We ran HSE06 on CaMnF6 [R-3m] (on the lattice of SrMnF6) (remark: without LO-TO splitting) and found that its highest-frequency Γ mode without LO–TO splitting is 620 1/cm.